{"compound": "aqueous species Ni(NH₃)(OH)(H₂O)₄⁺", "system": "six-coordinate octahedral, total spin 1", "method": "B3LYP-D4/C-PCM with no outer waters", "d(Ni–NH3) [Å]": 2.086, "Ni–O(hydroxide) bond distance [Å]": 1.985, "shortest Ni–Ow bond distance [Å]": 2.149, "longest Ni–O(H2O) bond [Å]": 2.156}